{"formula": "InGaZnO4", "sg": "P2/m", "case": "vacancy of O next to interstitial H, with its cations ordered, in its lowest form at each charge", "xc": "DD-r²SCAN", "remark": "not checked against measurements", "relaxation volume of the defect with charge +1, electron chemical potential at the VBM [Å3]": 0.4, "relaxation volume of the defect with charge +1, electron chemical potential at the CBM [Å3]": 4.1, "formation energy shift per percent of tensile biaxial (001) strain, q = +1, at E_F = E_V [meV/%]": 84, "strain derivative of the defect formation energy under uniaxial tension along [100], charge state +1, Fermi level at the VBM [meV/%]": 9}
{"formula": "the gas-phase dissociation LaCl3(NH3)⁺ → LaCl2(NH3) + Cl⁺", "xc": "ωB97M-V//ωB97X-D3(BJ)", "remark": "not checked against measurements", "energy of dissociation at 0 K [eV]": 8.89}